Simulation summary

Task: estimate the DFT-PBEsol result for randomly distributed O interstitials in Ni2Si (dinickel silicide) (space group Pnma) (3.1 defects per 100 lattice sites).
Answer: density of states at the Fermi level 0.42 states/(eV atom)

Q: What does DFT-PBEsol give for randomly placed N atoms on C sites in TaC (space group Fm-3m) (5.8 per 100 lattice sites, or 12% of the C sites)?
A: The density of states at the Fermi level is 0.31 states/(eV atom).

Q: What does RPBE on rescaled r2SCAN geometries give for a suspended (100)-oriented film, 1.1 nm in thickness, of CoSi (cobalt monosilicide) (space group P2_13) (20 atomic layers, both surfaces Co/Si-terminated and cleaved 0.87 Å above the next Co/Si layer) (remark: functionals differ widely on its moments)?
A: The density of states at the Fermi level is 0.602 states/(eV atom).

Q: What does LDA on PBEsol geometries give for randomly distributed substitutional Si on Hf sites in HfSi (hafnium monosilicide) (space group Pnma) (6.2 defects per 100 lattice sites, i.e. 12% of the Hf sublattice) (remark: many defects may have changed form on relaxing; not fully relaxed)?
A: The density of states at the Fermi level is 0.36 states/(eV atom).

Task: estimate the DFT-r2SCAN result for a suspended (100)-oriented film, 0.73 nm in thickness, of PtAl (space group P2_13) (6 atomic layers, both surfaces Al/Pt-terminated and cleaved 0.92 Å above the next Al/Pt layer).
Answer: density of states at the Fermi level 0.322 states/(eV atom)

Q: What does RPBE on rescaled r2SCAN geometries give for a free-standing 0.79 nm diameter [100] nanowire of Al3Ti (space group I4/mmm) (D022 structure, 12 atoms per repeat, as Al9Ti3)?
A: The density of states at the Fermi level is 0.540 states/(eV atom).

Q: What does DFT-r2SCAN give for a suspended (110)-oriented film, 1.88 nm in thickness, of Al3Sc (scandium trialuminide) (space group Pm-3m) (13 atomic layers, symmetric Al termination)?
A: The density of states at the Fermi level is 0.414 states/(eV atom).

Task: estimate the PBEsol on rescaled r2SCAN geometries result for a suspended (0001)-oriented film, 1.07 nm in thickness, of Ru (ruthenium) (space group P6_3/mmc) (slab of 5 atomic layers, ordered Cl adlayer (7.9 atoms/nm²) on the top surface).
Answer: density of states at the Fermi level (per atom of the conductor) 1.09 states/(eV atom)

Q: What does LDA on PBEsol geometries give for a random distribution of nitrogen vacancies in Ta2N (ditantalum nitride) (space group P-3m1) (6.1 defects per 100 lattice sites, i.e. 18% of the N sublattice) (remark: a cell changed shape, which a film might not allow)?
A: The density of states at the Fermi level is 0.48 states/(eV atom).

Task: estimate the RPBE on rescaled r2SCAN geometries result for a suspended (101)-oriented film, 0.59 nm in thickness, of MoSi2 (molybdenum disilicide) (space group I4/mmm) (6 atomic layers thick, terminated on each side by Si 0.99 Å above the next Mo plane before relaxation, ordered top-side H adsorption at 7.4×10¹⁴ atoms/cm²).
Answer: density of states at the Fermi level (per atom of the conductor) 0.401 states/(eV atom)

Task: estimate the DFT-r2SCAN result for a suspended (110)-oriented film, 1.05 nm in thickness, of RuAl (ruthenium aluminide) (space group Pm-3m) (slab of 5 atomic layers, ordered O adlayer (7.9 atoms/nm²) on the top surface) (remark: magnetic here, unlike the bulk, perhaps spuriously; functionals differ widely on its moments).
Answer: density of states at the Fermi level (per atom of the conductor) 0.784 states/(eV atom)

Q: What does PBEsol on rescaled r2SCAN geometries give for a suspended (111)-oriented film, 0.67 nm in thickness, of Ta (tantalum) (space group Im-3m) (7 monolayers) (remark: functionals differ widely on its moments)?
A: The density of states at the Fermi level is 1.10 states/(eV atom).